Computed values

SrBe2N2 [I4/mcm, tetragonal], (100) facet, film 11.2 angstroms in thickness; HSE12; calculated smallest direct gap: 3.104 eV
Ti3PtSi4 [Pm], neutral Pt vacancy, 32-atom cell, from the pure elements; PBEsol; defect formation enthalpy ΔH_f: 1.60 eV